Computed values

ζ-niobia, Fe at the Nb position (FeNb), 1 out of 8 | r2SCAN+rVV10 | net spin magnetic moment per cell 3 Bohr magnetons | maximum atom-resolved spin moment 1.972 Bohr magnetons
Mg4STe3 [Pmn2_1], Sb at the S position (SbS), 1 out of 4 | DFT (LDA) | net spin magnetic moment per cell 0.993 Bohr magnetons | maximum atom-resolved spin moment 0.232 Bohr magnetons
Zn4BeS3Te2 [R3m], Ag at the Zn position (AgZn) (site 3 of 4), 25% Ag doping | mTASK (remark: doubtful) | net spin magnetic moment per cell 0.391 Bohr magnetons | maximum atom-resolved spin moment 0.228 Bohr magnetons
TiSr3O5 [I4/mcm], Rb at the Sr position (RbSr) (10-fold site), 1 out of 12 | DFT-HSE06 | net spin magnetic moment per cell 1 Bohr magnetons | maximum atom-resolved spin moment 0.489 Bohr magnetons
L12 PtNi3 [Pm-3m], Sc substituting for Ni, 1 in 24 | DFT-PBEsol (remark: doubtful) | net spin magnetic moment per cell 16.3 Bohr magnetons
aluminium oxide (Al2O3) [Pbcn], Pd at the Al position (PdAl), 1 out of 16 | DFT-r2SCAN | net spin magnetic moment per cell 1 Bohr magnetons | maximum atom-resolved spin moment 0.582 Bohr magnetons
ilmenite-type zinc metasilicate [R-3], Ir at the Si position (IrSi), 1 out of 8 | MVS | net spin magnetic moment per cell 1.002 Bohr magnetons | maximum atom-resolved spin moment 0.609 Bohr magnetons
wurtzite indium(III) phosphide, Ni at the In position (NiIn), 1 out of 18 | DD-r2SCANH (remark: doubtful) | net spin magnetic moment per cell 3 Bohr magnetons | maximum atom-resolved spin moment 1.263 Bohr magnetons